Within r²SCAN+rVV10, NF₃ on GaN(0001) terminated by a 3:1 mix of NH₂ and NH₃ on the top Ga atoms (molecular adsorbate, areal density 0.95 nm⁻²) (remark: the slab has an unscreened polarization field) is found to have a shortest nonbonded N···H distance between adsorbate N and surface H of 2.74 angstrom and a largest Δd(F-N) on adsorption of 0.009 angstrom.